formula, system, functional, remark, total electron-impact ionization cross section at 50 eV [Å²], total electron-impact ionization cross section at 70 eV [Å²], total electron-impact ionization cross section at 100 eV [Å²], total electron-impact ionization cross section at 200 eV [Å²], total electron-impact ionization cross section at 500 eV [Å²], total electron-impact ionization cross section at 1000 eV [Å²]
gaseous CoCp(PMe3), name: (cyclopentadienyl)(trimethylphosphine)cobalt, binary-encounter-Bethe (BEB) theory on G0W0 levels//ωB97X-D3(BJ), not checked against measurements, 29.3, 30.9, 30.3, 24.6, 14.9, 9.15
gaseous TaF3, name: tantalum trifluoride, binary-encounter-Bethe (BEB) theory on G0W0 levels//ωB97X-D3(BJ), not checked against measurements, 7.18, 7.97, 8.18, 7.14, 4.58, 2.88
gaseous TaCl3(OiPr), name: trichloro(isopropoxo)tantalum, binary-encounter-Bethe (BEB) theory on G0W0 levels//ωB97X-D3(BJ), not checked against measurements, 23.8, 25.1, 24.3, 19.1, 11.1, 6.73
gaseous In(dmae), name: (2-dimethylaminoethoxo)indium, binary-encounter-Bethe (BEB) theory on G0W0 levels//ωB97X-D3(BJ), not checked against measurements, 19.2, 20.4, 20.1, 16.3, 9.81, 6.02
gaseous MoCpCl2, name: dichloro(cyclopentadienyl)molybdenum, binary-encounter-Bethe (BEB) theory on G0W0 levels//ωB97X-D3(BJ), not checked against measurements, 23.4, 24.3, 23.3, 18.2, 10.6, 6.36
gaseous Y(MeCp)2, name: bis(methylcyclopentadienyl)yttrium, binary-encounter-Bethe (BEB) theory on G0W0 levels//ωB97X-D3(BJ), not checked against measurements, 35.3, 36.4, 34.7, 26.9, 15.5, 9.33
gaseous WCl(OH), name: chloro(hydroxo)tungsten, binary-encounter-Bethe (BEB) theory on G0W0 levels//ωB97X-D3(BJ), not checked against measurements; a ground state's spin is unsure, 11.4, 11.7, 11.2, 8.78, 5.12, 3.10
gaseous GaH(AsH3), name: (arsine)hydridogallium, binary-encounter-Bethe (BEB) theory on G0W0 levels//ωB97X-D3(BJ), not checked against measurements, 10.0, 9.96, 9.22, 6.98, 4.11, 2.55
gaseous SiI(NMe2)2, name: bis(dimethylamido)iodosilicon, binary-encounter-Bethe (BEB) theory on G0W0 levels//ωB97X-D3(BJ), not checked against measurements, 25.5, 26.2, 24.9, 19.1, 10.9, 6.55
gaseous Mo(CO)4(NMe3), name: tetracarbonyl(trimethylamine)molybdenum, binary-encounter-Bethe (BEB) theory on G0W0 levels//ωB97X-D3(BJ), not checked against measurements, 28.0, 30.2, 29.9, 24.5, 14.7, 9.03
gaseous SrS, name: strontium monosulfide, binary-encounter-Bethe (BEB) theory on G0W0 levels//ωB97X-D3(BJ), not checked against measurements, 15.2, 13.8, 11.8, 7.94, 4.10, 2.36
gaseous Mg(tBu)2, name: bis(tert-butyl)magnesium, binary-encounter-Bethe (BEB) theory on Hartree-Fock orbitals with an ωB97M-V threshold, not checked against measurements, 24.2, 25.2, 24.2, 18.8, 10.8, 6.52
gaseous SrF, name: strontium monofluoride, binary-encounter-Bethe (BEB) theory on G0W0 levels//ωB97X-D3(BJ), not checked against measurements, 6.09, 5.84, 5.34, 4.04, 2.35, 1.42
gaseous CoCp(N2), name: (cyclopentadienyl)(dinitrogen)cobalt, binary-encounter-Bethe (BEB) theory on G0W0 levels//ωB97X-D3(BJ), not checked against measurements, 17.8, 19.2, 19.3, 16.2, 10.2, 6.34
gaseous Nb(SH)3, name: tris(sulfanyl)niobium, binary-encounter-Bethe (BEB) theory on G0W0 levels//ωB97X-D3(BJ), not checked against measurements, 18.6, 18.7, 17.4, 13.1, 7.33, 4.36
gaseous PtCp2, name: bis(cyclopentadienyl)platinum, binary-encounter-Bethe (BEB) theory on Hartree-Fock orbitals with an ωB97M-V threshold, not checked against measurements, 27.0, 28.4, 27.5, 21.9, 12.9, 7.82
gaseous Ti(NEtMe), name: (ethylmethylamido)titanium, binary-encounter-Bethe (BEB) theory on G0W0 levels//ωB97X-D3(BJ), not checked against measurements; a ground state's spin is unsure, 16.8, 17.4, 16.7, 13.1, 7.66, 4.64
gaseous Zr(OiPr), name: isopropoxozirconium, binary-encounter-Bethe (BEB) theory on G0W0 levels//ωB97X-D3(BJ), not checked against measurements, 17.2, 17.4, 16.5, 12.8, 7.39, 4.46
gaseous GaMe(NiPr2), name: (diisopropylamido)(methyl)gallium, binary-encounter-Bethe (BEB) theory on G0W0 levels//ωB97X-D3(BJ), not checked against measurements, 25.8, 27.1, 26.2, 20.8, 12.4, 7.58